Calculated properties

[rVV10] PtSeSO8 (Cm), +1.6% biaxial strain in the (010) plane: total energy per atom referenced to zero strain = 1.029 meV atom⁻¹, half-trace of the in-plane stress tensor (compression negative) = 0.740 GPa
[PBEsol+D3(BJ)] wurtzite ZnSe (P63mc), -1.5% biaxial strain in the (10-10) plane: total energy per atom referenced to zero strain = 3.641 meV atom⁻¹, half-trace of the in-plane stress tensor (compression negative) = -1.812 GPa